Compound  System  Functional  Remark  Result
p(2×2)-reconstructed Si(100) (initially bare, buckled dimers) after an uptake of 13.5 F atoms nm⁻²  one impact of a neutral 5 eV Cl atom, incident along the normal, aimed at a point 0.1 Å from the highest Si atom, on a line that passes 1.30 Å from F 0.8 Å above the top and 1.50 Å from F 0.6 Å above the top, slab at 0 K, depths below the host's highest atom, negative above it  r²SCAN molecular dynamics  one trajectory, not a mean  potential energy gained by the system at time 116.3 fs 1.92 eV; potential energy gained by the system at time 158.7 fs 1.93 eV; potential energy gained by the system at time 201.5 fs 1.71 eV; potential energy gained by the system at time 242.1 fs 1.35 eV
monolayer MoS<sub>2</sub> with 8.6 O per nm² added  recoil ejection of SO from the surface, kick along the outward normal to the group SO as a whole, which has 2 S-O bonds to the surface and whose S lies 3.25 Å below the highest atom, 1.40 nm² cell at 0 K, one trajectory after a recoil of 3.075 eV  r²SCAN molecular dynamics  may be off, as the trajectory didn't conserve energy well  potential energy gained by the system at time 15.52 fs 0.53 eV; potential energy gained by the system at time 33.97 fs 0.86 eV; potential energy gained by the system at time 53.7 fs 0.99 eV; potential energy gained by the system at time 74.37 fs 0.99 eV; potential energy gained by the system at time 95.37 fs 1.11 eV; potential energy gained by the system at time 119.37 fs 1.32 eV
rearranged form of bare monoclinic HfO2(001), then modified (added HCl: 0.9 per nm²)  recoil ejection of HfCl from the surface, kick along the outward normal to the group HfCl as a whole with ligands that it shared with its neighbours, which has 5 Hf-O and 1 Cl-Hf bonds to the surface and whose Hf lies 1.97 Å below the highest atom, 1.06 nm² cell at 0 K, one trajectory after a recoil of 18.75 eV  r²SCAN molecular dynamics  -  potential energy gained by the system at time 13.3 fs 1.52 eV; potential energy gained by the system at time 26.8 fs 3.33 eV; potential energy gained by the system at time 40.3 fs 4.79 eV; potential energy gained by the system at time 55.3 fs 6.18 eV; potential energy gained by the system at time 71.8 fs 7.14 eV; potential energy gained by the system at time 91.3 fs 8.83 eV
initially bare cubic TaN(100), then modified (added O: 5.2 per nm²)  recoil ejection of O from the surface, kick along the outward normal to the O atom, which has 2 O-Ta bonds to the surface and is outermost, 0.77 nm² cell at 0 K, one trajectory after a recoil of 8.864 eV  r²SCAN molecular dynamics  -  potential energy gained by the system at time 5.39 fs 1.81 eV; potential energy gained by the system at time 11.87 fs 4.57 eV; potential energy gained by the system at time 20.43 fs 6.09 eV; potential energy gained by the system at time 29.12 fs 6.79 eV; potential energy gained by the system at time 41.64 fs 7.32 eV; potential energy gained by the system at time 58.81 fs 7.62 eV
uncovered Cu(111) substrate  one impact of a neutral 75 eV Ar atom, incident along the normal, aimed at a point 0.1 Å from the highest Cu atom, on a line that passes 0.10 Å from Cu at the top and 1.36 Å from Cu 2.1 Å below the top, slab at 0 K, depths below the host's highest atom, negative above it  r²SCAN molecular dynamics  the pseudopotentials make the closest collision's repulsion too high; one trajectory, not a mean  potential energy gained by the system at time 500.9 fs 12.54 eV
rearranged amorphous SiO<sub>2</sub> with OH, then modified by adding 0.7 HCl per nm²  recoil ejection of HCl from the surface, kick along the outward normal to the group HCl as a whole, which has no covalent bonds to the surface and whose Cl lies 0.22 Å below the highest atom, 1.45 nm² cell at 0 K, one trajectory after a recoil of 0.5007 eV  r²SCAN molecular dynamics  a learned potential made the glass  potential energy gained by the system at time 31.3 fs 0.02 eV; potential energy gained by the system at time 64.3 fs 0.07 eV; potential energy gained by the system at time 100.3 fs 0.15 eV; potential energy gained by the system at time 142.3 fs 0.23 eV; potential energy gained by the system at time 191.8 fs 0.29 eV
rearranged amorphous Al<sub>2</sub>O<sub>3</sub> with OH, then modified by adding 0.9 HCl per nm²  recoil ejection of AlCl from the surface, kick along the outward normal to the group fragment of 1 Al and 1 Cl as a whole, which has 4 Al-O bonds to the surface and whose Al lies 2.50 Å below the highest atom, 1.11 nm² cell at 0 K, one trajectory after a recoil of 20.39 eV  r²SCAN molecular dynamics  a learned potential made the glass  potential energy gained by the system at time 65.42 fs 13.99 eV; potential energy gained by the system at time 80.42 fs 14.79 eV; potential energy gained by the system at time 93.92 fs 15.23 eV
free sheet of graphene  one impact of a neutral 5 eV Cl atom, incident along the normal, aimed at a point 0.1 Å from the highest C atom, on a line that passes 0.10 Å from C at the top and 1.36 Å from C at the top, slab at 0 K, depths below the host's highest atom, negative above it  r²SCAN molecular dynamics  one trajectory, not a mean  potential energy gained by the system at time 104.2 fs 1.55 eV; potential energy gained by the system at time 145.7 fs 2.50 eV
bare 4H-SiC(11-20)  recoil ejection of C from the surface, kick along the outward normal to the C atom, which has 4 C-Si bonds to the surface and lies 1.56 Å below the highest atom, 1.07 nm² cell at 0 K, one trajectory after a recoil of 17.77 eV  r²SCAN molecular dynamics  -  potential energy gained by the system at time 3.26 fs 2.67 eV; potential energy gained by the system at time 6.99 fs 5.79 eV; potential energy gained by the system at time 11.15 fs 7.27 eV; potential energy gained by the system at time 16.76 fs 9.94 eV; potential energy gained by the system at time 23.16 fs 11.03 eV; potential energy gained by the system at time 29.9 fs 10.96 eV
clean Mo(110) + 3.6 H/nm²  recoil ejection of MoH from the surface, kick along the outward normal to the group MoH as a whole with ligands that it shared with its neighbours, which has 10 Mo-Mo and 2 H-Mo bonds to the surface and whose Mo lies 1.07 Å below the highest atom, 0.84 nm² cell at 0 K, one trajectory after a recoil of 8.011 eV  r²SCAN molecular dynamics  -  potential energy gained by the system at time 143.49 fs 7.01 eV; potential energy gained by the system at time 189.5 fs 7.22 eV; potential energy gained by the system at time 242.23 fs 7.44 eV
restructured a-Si<sub>3</sub>N<sub>4</sub> with NH<sub>2</sub> and NH  one impact of a neutral 25 eV Ne atom, incident along the normal, aimed at a point 0.1 Å from the highest Si atom, on a line that passes 0.60 Å from H 0.7 Å above the top and 0.66 Å from N at the top, slab at 0 K, depths below the host's highest atom, negative above it  r²SCAN molecular dynamics  one trajectory, not a mean; a learned potential made the glass  potential energy gained by the system at time 121.1 fs 12.86 eV; potential energy gained by the system at time 363.8 fs 10.07 eV
monolayer WSe<sub>2</sub>  one impact of a neutral 25 eV Ar atom, incident along the normal, aimed at a point 0.1 Å from the middle of the widest gap between the top atoms, on a line that passes 1.81 Å from Se at the top and 1.94 Å from Se at the top, slab at 0 K, depths below the host's highest atom, negative above it  r²SCAN molecular dynamics  one trajectory, not a mean  potential energy gained by the system at time 38.2 fs 16.09 eV; potential energy gained by the system at time 81.4 fs 15.79 eV; potential energy gained by the system at time 114.5 fs 19.75 eV; potential energy gained by the system at time 135.7 fs 18.63 eV; potential energy gained by the system at time 165.3 fs 11.60 eV; potential energy gained by the system at time 178.7 fs 9.74 eV